DFT results

crystal; space group; case; functional; oxygen-17 hyperfine interaction tensor eigenvalue closest to zero [MHz]; intermediate-magnitude principal value of the ¹⁷O hyperfine tensor [MHz]; largest-magnitude principal value of the ¹⁷O hyperfine tensor [MHz]; core-polarization contribution to the ¹⁷O isotropic hyperfine coupling constant [MHz]
alpha-quartz silica; P3_221; Au_Si, charge -2, spin 1/2, about C1 symmetry, nucleus: O with 2 Si at 1.59 to 1.64 Å, 4.73 Å from the atom with the most spin; HSE06; -6.04; -6.13; -9.01; 0.59